## cleavage of hydrogen from surface-bound NH3, with NH2 and H both staying adsorbed, on Al3Ta(110) terminated by aluminum
harmonic transition-state theory on rev-vdW-DF2 results
remark: this method missed its lab check on barriers
log10 of the forward rate constant in s⁻¹ (200 °C): 1.7
log10 of the forward rate constant in s⁻¹ (300 °C): 3.6
log10 of the forward rate constant in s⁻¹ (400 °C): 4.9
log10 of the reaction probability per collision from the gas (300 °C): -4.5

## dissociation of adsorbed AlF2 into adsorbed AlF and F on Rh(211)
RPBE//rev-vdW-DF2 results
activation barrier from the adsorbed reactant: 0.71 eV

## amorphous In-Ga-Zn-O (In:Ga:Zn = 1:2:1), Zn atom (bonded to 3 O; to 4 O without the defect; 2.89 Å from the defect) at interstitial H (charge -1; as a hydroxyl; nearest metals Ga at 2.4 Å, Zn at 2.5 Å, Zn at 2.5 Å, In at 2.6 Å and Ga at 2.8 Å)
HSE06 on r2SCAN geometries results
remark: such values missed their lab check; a learned potential made the glass; metals trap two of the electrons, and in HSE06 such forms are almost never as stable as charge +1
quadrupole coupling C_Q of ⁶⁷Zn: 17.8 MHz

## zircon-type HfSiO4, Va_Hf, net spin 0 μB at charge -2 and 1 μB at charge -3
DD-r2SCAN results
remark: a lower electronic state was found; one charge is never the lowest (negative U); such values missed their lab check
relaxation energy (charge -2, from the geometry of charge -3): 3.01 eV
relaxation energy (charge -3, from the geometry of charge -2): 5.23 eV

## dissociation of adsorbed CHCCHCHCC into adsorbed CCCHCHCC and H on Mo(111)
RPBE//rev-vdW-DF2 results
remark: not checked against measurements
reaction energy (each species adsorbed separately): -0.25 eV

## anatase TiO2(001) surface hydroxylated with 4.7 singly coordinated (terminal) OH per nm², reaction O-H* + InMe3 → O-InMe2* + CH4 (first ligand exchange), 1.28 nm² cell
rev-vdW-DF2//r2SCAN+rVV10 results
remark: r2SCAN+rVV10 missed its lab check on barriers
activation barrier (from the adsorbed state): 0.32 eV
transition-state energy (relative to the separated reactants): -0.44 eV

## tetragonal BaRh2B2 in I4/mmm, #139, r2SCAN structure
LAK results
mean Fermi velocity: 5.75 ×10⁵ m/s

## WOCl4 adsorbed at the fluorinated (0001) face of α-Al2O3, 15.3 bridging F per square nanometre, coverage 0.73 per nm², intact
r2SCAN+rVV10 results
deformation energy of the surface: 0.00 eV
deformation energy of the adsorbate: 0.00 eV
interaction energy of the deformed adsorbate and surface: -0.47 eV
nonlocal dispersion term of the adsorption energy: -0.36 eV
zero-point energy change on adsorption: 0.01 eV
highest harmonic wavenumber of the adsorbate: 1061 cm-1